DFT (PBEsol) gives ordered In0.4Ga0.6As [R3m, #160] a volumetric mass density of 5.422 g/cm³, a mean nearest-neighbour distance of 2.497 Å, a unit-cell edge length a of 4.125 Å, a cell length c of 50.72 Å and an average nearest-neighbor distance at the 4-coordinate As site of 2.531 Å.

PBE+D3(BJ) gives ClISnTe [Cm, #8] a volumetric mass density of 4.850 g/cm³, a mean nearest-neighbour distance of 2.855 Å, a unit-cell edge length a of 14.88 Å, a b of 4.121 Å, a cell length c of 18.35 Å and a lattice angle β of the conventional cell of 95.78 degrees.